compound	symmetry	functional	result	measured
SrMg2Pd	Cmcm, no. 63	optB86b-vdW	theoretical density 4.06 g/cm³; E_hull (compound itself excluded from the hull) -15 meV atom⁻¹; DOS at the Fermi level 0.58 per eV per atom	-
Ga2SiO5	Pnnm, no. 58	r2SCAN	theoretical density 4.42 g/cm³; E_hull (compound itself excluded from the hull) 19 meV atom⁻¹; cohesion energy 5.49 eV/atom	-
Ir2NbAl	Fm-3m	r2SCAN	theoretical density 13.69 g/cm³; E_hull (compound itself excluded from the hull) 274 meV atom⁻¹; cohesion energy 6.67 eV/atom	-
Ti2V2Ni	I4/mmm	r2SCAN	theoretical density 6.12 g/cm³; E_hull (compound itself excluded from the hull) -3 meV atom⁻¹; cohesion energy 4.85 eV/atom; DOS at the Fermi level 1.04 per eV per atom	-
TbGa3	P63/mmc	r2SCAN	theoretical density 7.98 g/cm³; E_hull (compound itself excluded from the hull) -5 meV atom⁻¹; DOS at the Fermi level 0.25 per eV per atom	-
Ba2Cu7(AsO4)6	P-1, no. 2	r2SCAN+U	theoretical density 5.13 g/cm³; E_hull (compound itself excluded from the hull) -3 meV atom⁻¹	-
TmMn2O5	Pbam	r2SCAN	theoretical density 7.05 g/cm³; E_hull (compound itself excluded from the hull) -44 meV atom⁻¹	density 6.9 g/cm³ (X-ray)
Ti4CoBi2	I4/mcm	r2SCAN	theoretical density 8.18 g/cm³; E_hull (compound itself excluded from the hull) -31 meV atom⁻¹; cohesion energy 4.33 eV/atom; DOS at the Fermi level 0.53 per eV per atom	-
Zn3Mo2O9	P21/m, no. 11	r2SCAN	theoretical density 4.31 g/cm³; E_hull (compound itself excluded from the hull) 8 meV atom⁻¹; cohesion energy 4.87 eV/atom	-
Sm6RuO12	R-3, no. 148	r2SCAN	theoretical density 7.24 g/cm³; E_hull (compound itself excluded from the hull) 31 meV atom⁻¹	-
CaTbPt6	P4/mmm, no. 123	r2SCAN	theoretical density 16.70 g/cm³; E_hull (compound itself excluded from the hull) 97 meV atom⁻¹; DOS at the Fermi level 0.89 per eV per atom	-
Bi3Se2S2	C2/m, no. 12	r2SCAN+rVV10	theoretical density 6.86 g/cm³; E_hull (compound itself excluded from the hull) 133 meV atom⁻¹; cohesion energy 3.01 eV/atom; DOS at the Fermi level 0.38 per eV per atom	-